underdense amorphous InGaZnO₄ of density 5.53 g/cm³, O atom (neighbours Zn at 1.98 Å (which has 3 O), Zn at 2.04 Å (4 O), In at 2.13 Å (6 O), In at 2.14 Å (5 O); 2.67 Å from the defect) at an O vacancy holding one H (charge +1; as H on metal; the missing O was bonded to 2 In, 1 Ga and 1 Zn; nearest metals Ga at 1.7 Å, Zn at 2.0 Å, In at 2.6 Å, In at 2.9 Å and Ga at 3.2 Å) by HSE06 on r²SCAN geometries (remark: such values missed their lab check; a learned potential made the glass) → NQCC C_Q for ¹⁷O -2.04 MHz, EFG asymmetry parameter η 0.40